{"formula": "AcInS2", "sg": "P21/m", "xc": "DFT-r2SCAN", "ε(0)": 27}
{"formula": "ZnAl4P4S", "sg": "R3m", "xc": "vdW-DF-C09", "computed minimum direct energy gap [eV]": 2.272}
{"formula": "Ca2PbTe3", "sg": "P-3m1", "xc": "DFT-PBEsol", "ε(0)": 21}
{"formula": "Sr3Ca3Pt3Ag2Au", "sg": "C2, #5", "case": "under biaxial strain of +1.2% in the (100) plane", "xc": "DFT-PBEsol", "average volume per atom [Å³ per atom]": 26}